Computed values

[HSE06] SiO2 on (001) silicon (model 2), Si dangling bond (backed by three Si, a centre of the Pb family) near the interface, d_int = 1.3 Å (in Si, from interface #2) (remark: one site in one model; shallow levels aren't counted): equilibrium charge state at E_F = E_VBM of Si = 0.00 e, defect charge state with the Fermi level at the Si conduction band edge = -1 e